Simulation summary

## La substituting for Hf at the 180° domain wall on (100) in ferroelectric orthorhombic (Pca2_1) Hf₀.₅Zr₀.₅O₂, domains sharing one tetragonal pattern with their polar layers in register, cation types alternating plane by plane along c, charge -1, defect site (0, 0, 0) of the paraelectric parent cell, wall coverage of one defect per 51 Å²
LDA on r2SCAN+rVV10 geometries results
remark: not checked against measurements; uncorrected for its images' field, which can attract the wall
abs(E_domain 1 − E_domain 2) of the defect: 0.028 eV

## Al in place of Hf at the 180° domain wall on (100) in polar orthorhombic (Pca21) HfO2, with the tetragonal pattern kept and the polar layers in register, charge -1, defect at (0.5, 0, 0.5) of the non-polar parent's cell, one defect per 51 Å² of wall
HSE06 on r2SCAN+rVV10 geometries results
remark: not checked against measurements; uncorrected for its images' field, which can attract the wall
abs(E_domain 1 − E_domain 2) of the defect: 0.003 eV

## Y in place of Hf at the head-to-tail 90° domain wall on (011) in polar orthorhombic (Pca21) HfO2, a twin that exchanges b and c, by the operation (a,c,b), charge -1, defect at (0.5, 0.5, 0) of the non-polar parent's cell, one defect per 74 Å² of wall
r2SCAN+rVV10 results
remark: not checked against measurements; the periodic cell distorts the wall's potential step; uncorrected for its images' field, which can attract the wall
abs(E_domain 1 − E_domain 2) of the defect: 0.023 eV

## V_O point defect at the 180° DW on (100) in o-Hf₀.₅Zr₀.₅O₂ (Pca2_1), tetragonal distortion pattern retained, polar layers in registry, alternating cation planes along [001], q = +2, defect at fractional coordinates (0.25, 0.75, 0.25) of the nonpolar parent, 3-coordinate O site, 51 Å² of wall per defect
PBEsol on r2SCAN+rVV10 geometries results
remark: not checked against measurements; the defect changes its form as the wall passes; the periodic cell distorts the wall's potential step; uncorrected for its images' field, which can attract the wall
abs(E_domain 1 − E_domain 2) of the defect: 0.056 eV

## Gd substituting for Hf at the 180° domain wall on (100) in ferroelectric orthorhombic (Pca2_1) Hf₀.₅Zr₀.₅O₂, domains sharing one tetragonal pattern with their polar layers in register, cation types alternating plane by plane along c, charge -1, defect site (0, 0, 0) of the paraelectric parent cell, wall coverage of one defect per 51 Å²
r2SCAN on r2SCAN+rVV10 geometries results
remark: not checked against measurements; the two domains differ here, though by symmetry they shouldn't; uncorrected for its images' field, which can attract the wall
abs(E_domain 1 − E_domain 2) of the defect: 0.032 eV

## Y in place of Zr paired with a vacancy of O at the 180° domain wall on (100) in polar orthorhombic (Pca21) ZrO2, with the tetragonal pattern reversed and the polar layers in register, charge +1, defect at (0, 0, 0) and (0.25, -0.25, -0.25) of the non-polar parent's cell, 3-fold O site, one defect per 51 Å² of wall
PBEsol on r2SCAN+rVV10 geometries results
remark: not checked against measurements; uncorrected for its images' field, which can attract the wall
abs(E_domain 1 − E_domain 2) of the defect: 0.096 eV

## substitutional Gd on the Hf site at the 90° head-to-tail (011) domain wall of orthorhombic Pca2_1 HfO₂, twin by axis permutation (a,c,b), exchanging b and c, net defect charge -1, position (0.5, 0.5, 0) in the nonpolar prototype cell, A_wall = 74 Å² per defect
PBEsol on r2SCAN+rVV10 geometries results
remark: not checked against measurements; the two domains differ here, though by symmetry they shouldn't; the periodic cell distorts the wall's potential step; uncorrected for its images' field, which can attract the wall
abs(E_domain 1 − E_domain 2) of the defect: 0.031 eV

## Al_Hf–V_O pair at the 180° domain wall lying in the (100) plane of the polar o-phase (Pca2₁) of Hf₀.₅Zr₀.₅O₂, one defect pair of net charge +1 per 51 Å² of wall, located at (0, 0, 0) and (0.25, -0.25, -0.25) of the non-polar parent cell, 3-coordinate oxygen site, cation species alternating plane by plane along c, tetragonal pattern conserved, polar layers in registry
r2SCAN+rVV10 results
remark: not checked against measurements; uncorrected for its images' field, which can attract the wall
abs(E_domain 1 − E_domain 2) of the defect: 0.435 eV